DFT results

Within PBEsol+SOC, Fe2Co3Ge (iron cobalt germanide) [C2/m] is found to have a net moment of 1.51 μB per atom.

Within HSE06+D3, C10H5Cl2NO2 [P-1] (at 1 GPa) is found to have a calculated band gap of 3.85 eV.

Within HSE06 hybrid DFT, antifluorite dimagnesium carbide is found to have a calculated band gap of 1.41 eV.

CsNaCd2Sb2 [P-3m1] (+3% uniaxial strain along [1-100]) was studied in r2SCAN meta-GGA, where its density of states within about 0.2 eV of the Fermi level equals 0.082 states/eV per atom, its energy relative to the unstrained cell equals 3.941 meV/atom and its uniaxial stress, positive in tension equals 1.300 GPa.

Within MACE-MPA-0+D3(BJ) (machine-learned potential), SrAl2SnO6 (strontium aluminum tin oxide) [P-3m1] is found to have an energy of formation of -2.60 eV per atom.

Within MS-B86bl, ScIrCoGe (scandium iridium cobalt germanide) [F-43m] (at 15 GPa) is found to have a volume of 13.4 Å³ per atom.

BiSbTe [P4/nmm] was studied in PBEsol+SOC, where its density of states within about 0.2 eV of the Fermi level equals 0.435 states/eV per atom.

TiCo6Al6 intermetallic [Immm] ((001) biaxial strain, ε = -1%) was studied in EAM (force field) (remark: doubtful: it relaxed to a cell whose proportions differ from the given one's by over 8%), where its volume equals 14.5 Å³ per atom.

Within MACE-MPA-0 (machine-learned potential), Hf2NiAl3 intermetallic [R-3m] is found to have a bulk modulus of 129 GPa.

Within DFT-LDA, Al4NAs3 [Amm2] (at 8 GPa) is found to have a density of states within about 0.2 eV of the Fermi level of 0.120 states/eV per atom.

BaVSbO6 [P312] was studied in PET-OMAD-S (machine-learned potential), where its volume equals 14.8 Å³ per atom.

ordered Ta1.5Nb0.5O3 [P-1] (-2.4% axial strain in the [100] direction) was studied in r2SCAN meta-GGA, where its longest distance from Nb to its first shell of neighbours equals 2.321 Å and its mean transverse strain equals 0.610 %.

K2HgTiSe4 (potassium mercury titanium selenide) [I-42m] was studied in DFT-LDA, where its volume equals 24.9 Å³ per atom.

Within LAK, NbWRu2Ni4Si10 [C2] is found to have a density of states within about 0.4 eV of the Fermi level of 0.226 states/eV per atom.

Within HSE06 hybrid DFT, MgInSnSb (magnesium indium tin antimonide) [P4mm] (at the lattice parameters of MgInSnBi) is found to have a calculated band gap of 0.00 eV.

BaTa2Se2S4 [Cm] (at 1 GPa) was studied in evGW0@r²SCAN, where its calculated smallest direct gap equals 2.152 eV.

ordered PbZr0.5Ti0.5N2 [P4mm] was studied in HSE06 hybrid DFT, where its mean electron mass equals 0.31 electron masses.

Be3HgS4 (beryllium mercury sulfide) [P-43m] was studied in PBE0, where its volume equals 16.9 Å³ per atom.

C4H12F4O2Se2Sn2 [P-1] (at 0.5 GPa) was studied in r²SCAN+D3(BJ), where its volume equals 11.4 Å³ per atom.

Within GGA-PBEsol, SrLa2S2F4 [I4/mmm] is found to have a mean electron mass of 0.53 electron masses.

In the lab, unstrained ZnO (P63mc) shows a band gap of 3.2 eV (300 K). Within HSE06 hybrid DFT, wurtzite zinc oxide [P6_3mc] (+0.75% [11-20]/[1-100] shear strain) is found to have a calculated band gap of 2.46 eV.

Within SevenNet-0+D3(BJ) (machine-learned potential), LiLuF4 [P2/c] is found to have an energy of formation of -3.79 eV per atom.

Ag4CuAl5 intermetallic [P4/mmm] (at the lattice parameters of Rh4CuAl5) was studied in r2SCAN meta-GGA, where its mean distance to the nearest neighbour equals 2.562 Å and its mean distance from the Ag site to its 8 nearest neighbours equals 2.605 Å.

Cr2TaMoC4 [Pmm2] was studied in GGA-PBEsol, where its density of states within about 0.2 eV of the Fermi level equals 0.472 states/eV per atom.